Relaxed structures from a DFT study of Hf on In's site next to Zn on In's site in In2O3 (Ia-3); on the In site with 6 O at a mean 2.19 Å and the In site with 6 O at a mean 2.19 Å

They can include metastable forms, forms that only their symmetry keeps from distorting, and reference structures, such as a clean host or a free molecule. Many lattices were held, and may come from another functional. Learned potentials proposed many of the starting structures, and made any amorphous part.

A supercell with the defect (1 Hf, 62 In, 96 O and 1 Zn atoms, charge +1, net moment 1 μB), relaxed in HSE06:
160
Lattice="0 -10.157 -10.157 0 -10.157 10.157 -10.157 0 10.157" pbc="T T T"
In -2.202 -10.155 -7.615
In -0.002 -7.61 -7.269
O -0.968 -11.575 -6.427
O -1.432 -8.817 -6.043
In -2.531 -12.39 -5.11
In -0.02 -10.151 -5.072
O -1.415 -13.9 -4.116
O -3.656 -8.898 -4.092
O -4.229 -11.734 -3.776
O -1.424 -11.147 -3.667
O -0.958 -6.498 -3.735
In -0.009 -12.705 -2.885
In -2.211 -15.228 -2.525
In -2.887 -10.165 -2.492
In -2.188 -5.086 -2.543
In -0.005 -17.77 -2.195
Zn -5.019 -12.734 -2.135
O -3.748 -14.266 -1.398
O -6.479 -11.122 -1.36
O -1.341 -9.187 -1.418
O -0.959 -3.653 -1.35
O -0.973 -13.816 -1.347
O -4.107 -8.725 -1.338
O -1.423 -16.585 -0.967
O -3.7 -11.511 -1.02
O -1.415 -6.421 -0.969
In -0.007 -20.303 0.009
In -5.058 -15.222 0.003
In -0.006 -15.238 0.006
In -2.56 -13.037 -0.017
Hf -7.58 -12.335 -0.025
In -5.077 -10.159 -0.023
In -0.001 -10.158 0.001
In -2.534 -7.96 0.006
In -2.537 -2.883 -0.013
O -3.651 -16.578 0.985
O -1.437 -11.5 0.96
O -6.502 -8.837 0.982
O -3.656 -6.427 0.967
O -1.406 -1.344 0.966
O -6.121 -11.655 1.295
O -0.972 -8.733 1.345
O -4.099 -3.659 1.33
O -0.97 -18.895 1.353
O -1.348 -14.264 1.419
O -4.11 -13.802 1.364
O -8.773 -11.154 1.391
O -3.746 -9.203 1.415
O -6.418 -6.053 1.426
O -1.324 -4.105 1.41
In -0.009 -12.7 2.191
In -5.076 -7.621 2.197
In -0.006 -2.539 2.192
In -2.197 -10.162 2.538
In -2.874 -5.091 2.522
In -2.876 -15.235 2.55
In -7.286 -10.137 2.56
In -5.079 -12.706 2.9
In -0.001 -7.617 2.882
In -5.081 -2.541 2.865
O -1.338 -6.049 3.65
O -4.103 -16.669 3.748
O -1.337 -16.209 3.667
O -6.422 -14.265 3.664
O -9.182 -13.818 3.706
O -0.974 -11.578 3.737
O -3.747 -11.132 3.651
O -8.827 -9.18 3.662
O -6.057 -8.723 3.746
O -4.103 -6.502 3.734
O -6.415 -4.099 3.682
O -3.736 -0.978 3.67
O -3.652 -13.901 4.129
O -6.507 -11.492 4.091
O -1.426 -8.817 4.108
O -8.726 -6.415 4.113
O -3.644 -3.745 4.073
In -2.538 -17.449 5.088
In -5.076 -15.247 5.086
In -7.622 -13.041 5.077
In -2.534 -12.354 5.082
In -5.077 -10.147 5.081
In -0.007 -10.149 5.082
In -7.619 -7.939 5.093
In -2.536 -7.272 5.077
In -10.141 -5.076 5.078
In -5.047 -5.06 5.078
In 0.001 -5.085 5.078
In -7.606 -2.852 5.077
O -8.766 -11.501 6.041
O -6.497 -16.585 6.053
O -1.393 -13.895 6.05
O -3.658 -8.809 6.053
O -6.496 -6.356 6.064
O -6.049 -13.816 6.418
O -4.108 -11.573 6.417
O -9.195 -8.738 6.422
O -0.977 -6.498 6.424
O -5.94 -3.53 6.444
O -6.414 -19.347 6.492
O -3.725 -16.248 6.504
O -8.811 -14.266 6.489
O -1.335 -11.133 6.514
O -6.429 -9.154 6.501
O -3.733 -6.043 6.496
O -8.746 -4.089 6.5
In -5.084 -17.784 7.277
In -5.07 -7.6 7.278
In -7.276 -15.239 7.619
In -7.967 -10.152 7.616
In -2.886 -10.155 7.618
In -7.247 -5.05 7.652
In -5.079 -12.697 7.958
In -10.15 -7.612 7.968
O -8.814 -16.213 8.739
O -3.729 -14.271 8.722
O -6.426 -11.125 8.724
O -1.339 -9.198 8.739
O -8.803 -6.034 8.736
O -6.055 -16.667 8.819
O -9.194 -11.574 8.802
O -4.107 -8.729 8.815
O -6.04 -6.474 8.817
O -9.119 -1.497 8.882
O -8.741 -18.99 9.189
O -6.498 -13.894 9.182
O -3.658 -11.502 9.183
O -8.736 -8.804 9.189
O -6.548 -3.692 9.23
In -7.622 -12.354 10.148
In -5.083 -10.155 10.147
In -10.15 -5.077 10.148
In -7.621 -17.436 10.165
In -5.078 -15.239 10.15
In -2.541 -7.961 10.161
In -7.613 -7.263 10.157
O -8.734 -13.893 11.129
O -6.497 -8.805 11.12
O -8.683 -3.686 11.07
O -9.182 -16.658 11.506
O -6.052 -11.577 11.49
O -9.182 -6.477 11.502
O -8.821 -11.129 11.569
O -3.736 -9.193 11.578
O -6.416 -6.036 11.572
In -5.075 -7.613 12.35
In -7.955 -15.227 12.699
In -7.286 -10.146 12.676
In -7.955 -5.081 12.697
O -8.819 -9.186 13.814
O -9.178 -13.804 13.899
O -6.057 -8.729 13.884
O -6.516 -11.489 14.239
O -8.734 -6.42 14.263
In -5.109 -10.163 15.211
In -7.621 -7.958 15.23
O -8.737 -11.488 16.237
O -9.182 -8.732 16.582
In -10.145 -12.697 17.431
In -7.944 -10.141 17.769
